## WZnMg2O6 (R3, No. 146)
HSE06 results
mean atomic volume: 10.5 A^3/atom

## URhPtGaSi (Cmme)
r²SCAN results
total magnetic moment per atom: 0.00 μB per atom

## LiRhBi (F-43m)
r²SCAN results
density: 8.79 g/cc
atomisation energy per atom: 3.35 eV atom⁻¹
total density of states (TDOS) at EF: 0.61 per eV per atom

## PdGaAl (F-43m)
r²SCAN results
density: 6.56 g/cc
E_compound − E_competing phases: 75 meV per atom
atomisation energy per atom: 4.05 eV atom⁻¹
total density of states (TDOS) at EF: 0.35 per eV per atom

## PdMg2H4 (I-42m, No. 121)
r2SCANh results
theoretical min. direct gap: 3.28 eV
density: 3.40 g/cc
E_compound − E_competing phases: 30 meV per atom

## Na3CoB2O6 (P-1, No. 2)
HSE06 results
theoretical min. direct gap: 2.52 eV

## GaTl3F6 (R-3, No. 148)
r2SCAN+rVV10 results
E_f: -2.38 eV atom⁻¹

## AcGe (Cmcm, No. 63)
r²SCAN results
E_f: -0.79 eV atom⁻¹

## CdBa2P2 (Ibam, No. 72)
PBE results
total magnetic moment per atom: 0.00 μB per atom

## BaSiB2O6 (P21/c)
r²SCAN results
E_f: -2.93 eV atom⁻¹

## NiLi2S2 (P-3m1, No. 164)
r2SCAN+rVV10 results
E_f: -0.99 eV atom⁻¹

## Pb2S3 (Pnma)
HSE06 results
theoretical E_gap: 0.62 eV

## AuNiF6 (P-1, No. 2)
r2SCAN+U results
E_f: -1.37 eV atom⁻¹

## PdBF5 (P4/n, No. 85)
r²SCAN results
total magnetic moment per atom: 0.00 μB per atom

## lithium gallium hydride (I41/amd, No. 141)
r²SCAN results
Debye-averaged speed of sound: 2.43 km s⁻¹
max. P-wave velocity VP over all directions: 5.26 km s⁻¹
speed of the slowest acoustic mode in its slowest direction: 1.53 km s⁻¹
polycrystalline acoustic impedance: 8.6 MRayl
amorphous limit of the lattice thermal conductivity at 300 K from the Cahill model: 0.91 W/(m·K)

## Mn7SiO16 (P2/c, No. 13)
r2SCAN+U results
K0: 240 GPa